crystal, space group, system, method, remark, "binding energy Eb between the vacancy and the N interstitial (zero-point vibrations omitted, positive if binding is favourable) [eV]", "Eb(N–vacancy) for interstitial N (positive = bound, incl. r²SCAN ZPE) [eV]"
AlTa2C, No. 194, "N at a vacancy trap on the Al sublattice, N with 3 Al and 2 Ta neighbors", RPBE on rescaled r2SCAN geometries, not checked against measurements; a site further from the vacancy may bind it more, -0.10, -0.10